{"formula": "clean RuAl(110) slab", "case": "surface Ru atom (bonded to 6 Al and 4 Ru, and to F of the adsorbate; level with the adsorbate-free surface's top heavy atom) beside intact adsorbed WF6, at a coverage of 1.00/nm²", "xc": "PBEsol ΔSCF on r2SCAN+rVV10 geometries", "remark": "its lab check passed, but had no case like this; partly dissociated, with a bond stretched by over 18%; at best metastable, as a reacted form is lower", "core-level Ru 3d5/2 binding-energy shift (relative to the substrate's own line) [eV]": -0.02}